According to HSE06@PBE, In3GaSe2S2 in Pm has a theoretical VBM–CBM gap of 1.36 eV.
At the HLE17 level, Zn_Al in Fe2AlB2 in Cmmm (20% Zn) shows a DOS within ~0.4 eV of E_F of 0.351 states/eV per atom, an electron spin polarization in an energy window around E_F of -21.06 %, a total magnetic moment per cell of 14.76 μ_B and a maximum local spin moment of 1.620 μ_B.
According to vdW-DF-cx, Pd substituting for Si in α-quartz SiO2 in P3221 (1 in 18) (remark: doubtful: it includes the strain energy of another functional's geometry) has a substitution energy E_sub of 11.21 eV.
According to PBEsol, Ag3Sn in Cmcm (remark: doubtful) has a DOS within ~0.4 eV of E_F of 0.297 states/eV per atom.
At the r2SCAN+rVV10 level, Fe_Al (site 3 of 3) in Co5NiAl6 in P2/m (1 in 18) (remark: doubtful) shows a DOS within ~0.4 eV of E_F of 0.338 states/eV per atom, an electron spin polarization in an energy window around E_F of 27.17 %, a total magnetic moment per cell of 8.843 μ_B and a maximum local spin moment of 3.059 μ_B.
According to MEAM (force field), the CoPt3(11-20) surface in R-3m (5.4 Å film) has a surface energy of 2.23 J m-2.
According to HSE06, Mn_Zr (8-fold site) in Zr3GeO8 in I-42m (1 in 6) (remark: doubtful) has a theoretical largest eigenvalue gap in the neighborhood of the Fermi level of 1.534 eV.
According to PBEsol, YNbO4 in P2/c has an electron band mass of 1.83 m_0.
According to r2SCAN+SOC, Ta4NbC4 in I4/m has an average volume per atom of 12.1 A^3/atom.
At the MS-B86bl level, the MoRh4Pt4(100) surface in I4/mmm (12.2 Å film) shows a work function φ of 4.94 eV.
At the LDA level, Ta_Ni in awaruite (Ni3Fe) (1 in 24) (remark: doubtful: it includes the strain energy of another functional's geometry) shows a substitution energy E_sub of 0.00 eV.
At the BLYP level, Mo_Pt in MgAgAs-type TiPtGe (1 in 8) (remark: doubtful: the moment doesn't fit the electron count, so bands are partly filled on this k-mesh) shows a total magnetic moment per cell of 3.178 μ_B and a maximum local spin moment of 0.630 μ_B.
At the rMS-RPBEl level, Al_Zn (4-fold site) in CrZnSF5 in P1 (1 in 4) (remark: doubtful: the run may have ended in a false, metastable or unconverged electronic or spin state) shows a total magnetic moment per cell of 13 μ_B.
At the PBEsol level, the Mg2STe(11-20) surface in R3m (6.4 Å film) shows an ionization potential (IP) of 5.66 eV.
At the PBEsol level, Y4RhAl in F-43m shows a DOS within ~0.4 eV of E_F of 0.850 states/eV per atom, a shear modulus (VRH average) of 32.69 GPa, an aggregate Young's modulus Y (VRH) of 84.49 GPa, a second-order elastic constant C11 of 116.3 GPa, a second-order elastic constant C12 of 43.58 GPa and a second-order elastic constant C44 of 30.45 GPa.
According to HISS, the RbNa2Bi(110) surface in Fm-3m (8.5 Å film) has a theoretical smallest direct gap of 0.308 eV.
According to PBEsol, the ScRhCuSi2(100) surface in I-4m2 (3.8 Å film) has a theoretical VBM–CBM gap of 0.00 eV.
At the HSE06 level, a neutral N vacancy (next to 3 Mo and 1 W) in Ta2W3MoN6 in P3m1 (48-atom cell, from the pure elements) (remark: doubtful: it includes the strain energy of another functional's geometry) shows an energy of formation of 0.40 eV.
According to r2SCAN, BaMgAsH in P3m1 has an average volume per atom of 22.5 A^3/atom.
At the PET-OMat-S (machine-learned potential) level, a neutral Hf-on-Zn antisite in Hf4ZnInN2 in P-6m2 (32-atom cell, from the pure elements) shows an energy of formation of 0.64 eV.
At the r2SCAN level, the Pb2SO4F2(001) surface in C2/c (16.4 Å film) shows an ionization potential (IP) of 5.94 eV.
According to HISS, a (101) film of TaAu (about 12 Å thick ({111} on the underlying cubic axes)) has a DOS within ~0.2 eV of E_F of 0.495 states/eV per atom.
According to r2SCAN, the Sn2NiF6(10-10) surface in P-3 (5.1 Å film) has an ionization potential (IP) of 6.28 eV.
According to r2SCAN, a neutral P vacancy (next to 1 B) in Ga3Al2B3P8 in P222 (32-atom cell, from the pure elements) has an energy of formation of 3.03 eV.